Calculated properties

With DFT (r2SCAN), we obtain for PbMo₆Se₈ Chevrel phase a volume of 21.6 Å³/atom.
Calculations on tetragonal yttrium scandium arsenide (YScAs) (I4/mmm) with DFT (PBE) yield a largest atomic moment of 0.31 μB, a magnetisation of 0.09 T, a size of the spin polarisation at Fermi level of 8 % and a lead of parallel spins over the best other order of 0.9 meV per magnetic atom.